Crystal	Space group	Functional	Electronic DOS at the Fermi energy [per eV per atom]
Ca2RhC2	P-3m1	r²SCAN	0.37
tetragonal PrAuBi<sub>2</sub>	P4/nmm, no. 129	r2SCAN+rVV10	0.34
orthorhombic NbW<sub>6</sub>Mo	Cmmm, no. 65	r²SCAN	0.39
monoclinic Nb<sub>3</sub>InSn	P2<sub>1</sub>/m, no. 11	r²SCAN	0.48
rhombohedral Zr<sub>3</sub>Rh<sub>4</sub>Zn	R-3m, no. 166	r²SCAN	0.80
rhombohedral Ag<sub>12</sub>Ga<sub>6</sub>Sn	R-3, no. 148	r²SCAN	0.28
tetragonal BaMgAs<sub>2</sub>	I4/mmm, no. 139	r2SCAN+rVV10	0.20
monoclinic La<sub>3</sub>NiGa<sub>3</sub>	C2/m, no. 12	r²SCAN	0.77
orthorhombic FePt<sub>3</sub>	Cmmm, no. 65	r²SCAN	0.70
MnCu6Zn5	Immm	r²SCAN	0.26
tetragonal LaY<sub>9</sub>In<sub>2</sub>	P4/mmm, no. 123	r²SCAN	0.78
monoclinic Fe<sub>2</sub>Rh<sub>6</sub>Pd	C2/m, no. 12	r²SCAN	1.05
trigonal BaLaAu<sub>2</sub>Sn<sub>2</sub>	P-3m1, no. 164	r²SCAN	0.44
monoclinic Ni<sub>2</sub>Pd<sub>4</sub>Zn	C2/m, no. 12	r²SCAN	0.83
orthorhombic SrLa<sub>3</sub>Mg<sub>4</sub>	Pmmm, no. 47	r²SCAN	0.91
Zr9Mo4S	P63/mmc	r²SCAN	0.85
tetragonal LaPdIn<sub>5</sub>	P4/mmm, no. 123	r²SCAN	0.41
trigonal TaV<sub>3</sub>Ga<sub>2</sub>C<sub>2</sub>	P3m1, no. 156	r²SCAN	0.52
Nb3Cu4Si4	Immm	r²SCAN	0.34
Sr3Ag7Ge4	C2/m	r²SCAN	0.35
orthorhombic Ta<sub>8</sub>Pt	Fmmm, no. 69	r²SCAN	0.82
Ca4Mg3	R-3	r²SCAN	0.92
Mg5Sn2	Ibam	r²SCAN	0.36
orthorhombic La<sub>2</sub>CuZn<sub>3</sub>	Fmmm, no. 69	r²SCAN	0.72
omega-Nb	-	r²SCAN	0.90
Ca2Y2Pt3	R-3m	r²SCAN	0.65
ScTi5In6	Immm	r²SCAN	0.41
Y3ScSb2	Immm	r2SCAN+rVV10	0.89
SrZr3N4	P63/mmc	r²SCAN	0.21
trigonal ZrNb<sub>3</sub>Sn<sub>2</sub>C<sub>2</sub>	P3m1, no. 156	r²SCAN	0.51
tetragonal Sc<sub>2</sub>IrGa<sub>8</sub>	P4/mmm, no. 123	r²SCAN	0.32
hexagonal Ba<sub>3</sub>CaGa<sub>3</sub>	P6<sub>3</sub>/mmc, no. 194	r²SCAN	0.61